When Te substituting for Sb (next to 1 Ga and 3 In) in Ga2InAsSb2 (P3m1) (1 in 8) is calculated with DFT (PBEsol), the ΔE_sub is -0.19 eV.
We ran SevenNet-0 (machine-learned potential) on trigonal MgCdSSe (No. 156) and found that its isotropic shear modulus μ (Hill approximation) is 13.54 GPa, its Young's modulus E in the Hill approximation is 36.91 GPa, its elastic constant C11 is 60.65 GPa, its elastic constant C12 is 36.95 GPa, its elastic constant C13 is 32.41 GPa and its elastic constant C33 is 79.53 GPa.
We ran PET-MAD-S 1.6 (machine-learned potential) on Ge2SiC (P3m1) and found that its formation energy from the elements is 0.42 eV atom⁻¹.
When the (11-20) surface of AgCrS2 (R3m) (5.2 Å film) is calculated with DFT (PBEsol), the mean nearest-neighbour (NN) spacing is 2.315 angstrom, the geometric slab thickness excluding atomic radii is 3.738 angstrom and the minimum interatomic distance is 2.274 angstrom.